Computed values

bare W(110) as against amorphous SiO2 with 4.1 × 10¹⁴ OH/cm², initial uptake of dichlorobis(cyclopentadienyl)hafnium after the inhibitor acetic acid (100 Pa; a full layer wherever it stays), precursor supplied at 10 Pa; transition-state theory on r2SCAN+rVV10 (no better than guessing on published processes) (remark: this method missed its lab check on sticking probabilities; first steps on ideal surfaces, not a film's selectivity; one patch of a glass that a learned potential made; the limits are for a further step that takes 1 s or no time; the reference surface relaxed to a lower form; the slab has a lower form; this approach missed its lab check on selectivity; uptake on SiO2 is rough; uptake on W(110) may be too low); lower limit of log10 of the uptake rate on W(110) over that on SiO2 (150 °C) -40.3; lower limit of log10 of the uptake rate on W(110) over that on SiO2 (250 °C) -32.4; upper limit of log10 of the uptake rate on W(110) over that on SiO2 (150 °C) -35.1; upper limit of log10 of the uptake rate on W(110) over that on SiO2 (250 °C) -28.1